First-principles data

- Sc4C2SbTe in P-6m2, (11-20) surface, 6.9 Å film: PBEsol electron affinity (EA) 3.43 eV
- La2Pd6In in No. 164, (10-11) face, 3.9-Å-thick slab: HSE06 (remark: doubtful: it includes the strain energy of another functional's geometry) E_surf 1.04 J m-2
- Sr2PdCu3Sn4 in No. 115, neutral palladium-on-tin antisite (site 2 of 3), relative to the pure elements, supercell of 30 atoms: rVV10 (remark: doubtful: it includes the strain energy of another functional's geometry) formation enthalpy -0.33 eV
- AuAg2 in No. 71, (1 0 0) face, 10.0-Å-thick slab: HSE06 calculated band gap 0.00 eV
- MnFe2Ni5 in C2/m, Co substituting for Mn, 1 in 4: r2SCAN a-axis lattice constant 7.840 Å, b-axis lattice constant 3.580 Å, lattice constant c 7.200 Å, average distance from the dopant site to its 12 nearest neighbors 2.504 Å, atomic volume change ΔΩ/Ω0 -0.983 %
- Hf5In3, thin (110)-oriented layer, thickness ≈ 11 Å, indexed as {100} in the underlying cubic cell: PBEsol a-axis lattice constant 4.346 Å, b-axis lattice constant 17.97 Å, average distance from each atom to its closest neighbor 3.021 Å, geometric thickness (center to center of the outermost atoms) 8.932 Å
- double perovskite Sc2MnNiO6, (0 1 0) face, 5.3-Å-thick slab: PET-OMat-S (machine-learned potential) (remark: not the ground state) E_surf 1.42 J m-2
- MgCd3HgTe5 in No. 8: rMS-RPBEl directionally averaged hole effective mass (harmonic mean) 0.187 m_e
- Cs2IrClBr5 in No. 107, antimony atom occupying an iridium lattice site, substitution level 1/4: LDA near-Fermi-level density of states (DOS, window half-width ≈ 0.4 eV) 0.648 states/eV per atom, spin polarization near the Fermi level -14.29 %, net magnetic moment of the simulation cell (spin only) 2.009 μ_B, largest single-site spin moment (m_max) 0.403 μ_B
- NaSi5Ge in No. 36: PBEsol mean Ge–neighbor distance (4 nearest neighbors) 2.425 Å
- Zr2TiIn in P4/mmm, Ta substituting for Zr, 1 in 16: GAM energy of substitution 0.66 eV
- SnPtS2Te2 in No. 44, (0 1 0) face, 7.8-Å-thick slab: HSE06 calculated band gap 0.61 eV